Simulation summary

| Compound | Symmetry | System | Method | Remark | Result |
|---|---|---|---|---|---|
| monoclinic Au2AgPdIn2 intermetallic | C2, No. 5 | - | r2SCAN meta-GGA | doubtful: the cells may differ in a second way, such as a distortion that only some of them made, so their differences needn't come from the stated change | formation energy from the elements -0.21 eV/atom |
| hexagonal PtAgIn6 intermetallic | P-6m2, No. 187 | - | PET-OMAD-S (machine-learned potential) | - | formation energy from the elements 0.01 eV/atom |
| monoclinic MgZnSi2Sb2P2 | C2, No. 5 | - | HSE06 hybrid DFT | - | ρ 3.904 g cm⁻³; mean NN distance 2.411 angstrom; unit-cell parameter a 8.206 angstrom; b lattice parameter 11.18 angstrom; cell length c 5.761 angstrom; conventional-cell β 133.4 degrees |
| orthorhombic Mn2InB2 (manganese indium boride) | Cmmm, No. 65 | - | GGA-PBEsol | - | V/N 10.2 Å³ per atom |
| orthorhombic TlIn4IBr4 | Imm2, No. 44 | - | r2SCAN meta-GGA | doubtful | hole effective mass (harmonic mean over directions) 0.326 m0 |
| tetragonal LuCoPO | P4/nmm, No. 129 | -0.75% biaxial strain parallel to (001) | rMS-RPBEl | - | electronic density of states near the Fermi level (within about 0.2 eV) 0.232 states/eV per atom; spin polarisation in the vicinity of the Fermi level 37.90 %; largest atomic spin magnetic moment 0.481 Bohr magnetons |
| cubic LiScAuIn intermetallic | F-43m, No. 216 | - | SCAN0 | - | theoretical minimum direct band gap 2.104 eV |
| tetragonal AgYSn2 intermetallic | P4/mmm, No. 123 | - | r²SCAN-L | - | formation energy from the elements -0.40 eV/atom |